crystal & symmetry & case & functional & remark & net spin moment of the cell [μB] & largest spin moment on one atom [μB] \\
\hline
potassium iodide & No. 71 & substitutional Te on the I site, 25% Te-doped, under -2.25% (110) epitaxial strain & TASK & - & 1 & 0.380 \\
GaInSe$_2$ & No. 187 & substitutional Pb on the In site, 12.5% Pb doping & PBE+D3(BJ) & doubtful: the moment doesn't fit the electron count, so bands are partly filled on this k-mesh & 0.666 & 0.070 \\
NbTaLi$_2$O$_6$ & No. 146 & neutral Nb vacancy, 40-atom supercell & DFT-PBEsol & - & 5 & 0.818 \\
Li$_2$K$_4$AsP & No. 38 & neutral K vacancy (site 2 of 2), -3% biaxial epitaxial strain on (001) (ordered-phase indexing), 32-atom simulation cell & DFT-PBE & doubtful & 0.337 & 0.076 \\